Computed values

[vdW-DF2] LiSeSbS (Pm, #6), lattice fixed to that of LiSeAsS (remark: without LO-TO splitting): top optical phonon = 323 cm-1
[HSE06] ZrHf2W (P4/mmm): calculated band gap = 0.00 eV
[r2SCAN+SOC] ZrTi₂N₃ (P6̄m2, #187): energy of formation = -1.79 eV/atom
[PBEsol] Mg₂CdZnTe₄ (P4̄m2, #115), under biaxial strain of +3% in the (110) plane: volume = 32.8 Å³/atom
[PBEsol] Mo₂Al (I4/mmm, #139): resistivity times mean free path, ρλ (mean over directions) = 9.147 10⁻¹⁶ Ω m², resistivity times mean free path, ρλ (in the basal plane) = 9.960 10⁻¹⁶ Ω m², resistivity times mean free path, ρλ (along c) = 7.863 10⁻¹⁶ Ω m², Poisson's ratio (Hill average) = 0.303, longitudinal speed of sound in a polycrystal = 6.391 km/s, transverse speed of sound in a polycrystal = 3.398 km/s
[HISS] SrCa3SiGeO8 (C2) (remark: doubtful): hole mass (harmonic mean over directions) = 1.873 m_e
[LDA] CuYSe2 (P3m1): calculated band gap = 0.32 eV
[rev-vdW-DF2] Na₂LiIrBr₆ (P3̄m1, #164): volume = 28.7 Å³/atom
[r2SCAN] Bi3SbIn4O12 (Pm): energy of formation = -1.52 eV/atom
[LDA] CdZnSSe (R3m): volume = 22.9 Å³/atom
[PBEsol] ordered In₀.₅Al₀.₅Se (C2/c, #15): shear modulus (Hill average) = 13.09 GPa, Young's modulus (Hill average) = 32.96 GPa, highest zone-centre vibration of the computed cell = 405.6 cm⁻¹, Poisson's ratio (Hill average) = 0.259, longitudinal speed of sound in a polycrystal = 2.853 km/s, transverse speed of sound in a polycrystal = 1.627 km/s
[r2SCAN] Cd₂HgZn₂S₅ (R3m, #160): lowest optical phonon at the zone centre (negative if imaginary) = 23.63 cm⁻¹
[LDA] K₂YO₆I (Fm3̄m, #225), under biaxial strain of +3% in the (001) plane: calculated smallest direct gap = 0.986 eV
[HSE06] In₂SnI₄ (C2/m, #12): calculated band gap = 1.90 eV
[optB88-vdW] L12 VPd₃, under biaxial strain of +0.8% in the (111) plane (remark: not the ground state; doubtful): net moment = 0.32 μB/atom
[r2SCAN] BeZnSi₂As₄ (I4̄, #82): calculated smallest direct gap = 1.444 eV
[HSE06] OsGe (P2₁3, #198), lattice fixed to that of OsSi: calculated band gap = 0.95 eV
[PBEsol] Sc2TiN2 (R-3m): lowest optical phonon at the zone centre (negative if imaginary) = 158.0 cm⁻¹, resistivity from phonons at 300 K (in the basal plane) = 18.71 μΩ cm, resistivity from phonons at 300 K (along c) = 55.08 μΩ cm, electron-phonon coupling constant λ = 0.133, electrons' mean free path at 300 K = 15.75 nm
[PBEsol] KB₂TaO₆ (R3̄, #148): shear modulus (Hill average) = 33.84 GPa, Young's modulus (Hill average) = 83.63 GPa, elastic constant C11 = 199.7 GPa, elastic constant C12 = 17.45 GPa, elastic constant C13 = 30.68 GPa
[PBEsol] MgNi2Al (P4/mmm), +0.75% uniaxial strain along [110] (remark: without LO-TO splitting): top optical phonon = 329 cm-1
[r2SCAN] Ba2HgBiSb (P21/m): volume = 39.4 Å³/atom
[SOGGA11] Si₅Se₇ (C2/m, #12): volume = 19.3 Å³/atom
[EAM (force field)] Pt₄AuCu (P4/mmm, #123): lowest optical phonon at the zone centre (negative if imaginary) = 44.85 cm⁻¹
[HSE06] LiHfPtIn (F4̄3m, #216): calculated smallest direct gap = 2.294 eV